DFT results

Co$_2$NiAl$_3$ (P3m1) by DFT (r2SCAN) (remark: doubtful) → formation energy per atom -0.17 eV/atom
K$_3$ScH$_5$F (P1) by DFT-PBEsol → formation energy per atom -0.79 eV/atom
Ba$_2$Ru$_3$O$_{10}$ (C2/m) by SevenNet-0 (machine-learned potential) → formation energy per atom -1.51 eV/atom
Zr$_2$Ti$_2$CN$_3$ (R3m) by WC (remark: doubtful: it includes the strain energy of another functional's geometry) → formation energy per atom -1.84 eV/atom
KSr2BiO5 (Immm) by DFT-PBEsol → formation energy per atom -1.99 eV/atom
Hf3VSe6Te2 (Pm) by DFT (r2SCAN) (remark: doubtful: it includes the strain energy of another functional's geometry) → formation energy per atom -1.20 eV/atom
yttrium monosilicide (Cmcm) by DFT (LDA) → formation energy per atom -0.91 eV/atom
BeZn$_2$Hg$_2$Te$_5$ (P1) by SevenNet-l3i5 (machine-learned potential) → formation energy per atom -0.33 eV/atom
HgZn$_2$S$_2$Se (P3m1) by DFT-PBEsol → formation energy per atom -0.54 eV/atom
Mg$_3$PtAu$_2$ (P4/mmm) by r2SCAN+SOC (remark: doubtful: it includes the strain energy of another functional's geometry) → formation energy per atom -0.69 eV/atom
Ti3MoGa2 (Cmmm) by SevenNet-0 (machine-learned potential) → formation energy per atom -0.48 eV/atom
TaIrAl (P-62m) by hybrid DFT (HSE06) (remark: doubtful: it includes the strain energy of another functional's geometry) → formation energy per atom -0.81 eV/atom
La$_2$Co$_2$PbGe$_3$Si$_2$ (C2) by DFT-PBEsol → formation energy per atom -0.57 eV/atom
LaAu$_2$GaSn (P4/nmm) by DFT-PBEsol → formation energy per atom -0.70 eV/atom
Ni$_5$AlSe$_2$ (I4/mmm) by HSE06+D3(BJ) (remark: doubtful: it includes the strain energy of another functional's geometry) → formation energy per atom -0.43 eV/atom
AlSiO$_3$ (P-31m) by BEEF-vdW → formation energy per atom -2.74 eV/atom
Y$_4$AgAl$_3$ (P4/mmm) by DFT (r2SCAN) → formation energy per atom -0.43 eV/atom
La$_3$Cu$_4$In$_4$ (I-43m) by DFT (r2SCAN) (remark: doubtful: it includes the strain energy of another functional's geometry) → formation energy per atom -0.38 eV/atom
Zn2CuAl2Te6 (P1) by DFT (LDA) (remark: doubtful: it includes the strain energy of another functional's geometry) → formation energy per atom -0.21 eV/atom
CaNi$_2$Cu$_4$ (I4/mmm) by DFT-PBEsol → formation energy per atom -0.04 eV/atom
Ru$_4$NiAl$_5$ (C2/m) by PET-OMat-S (machine-learned potential) → formation energy per atom -0.68 eV/atom
Fe$_7$Si (I4/mmm) by DFT-PBEsol → formation energy per atom -0.18 eV/atom
TiNbSb (I4mm) by hybrid DFT (HSE06) (remark: doubtful: it includes the strain energy of another functional's geometry) → formation energy per atom -0.43 eV/atom
La$_3$NiAl$_5$ (P-62m) by hybrid DFT (HSE06) → formation energy per atom -0.52 eV/atom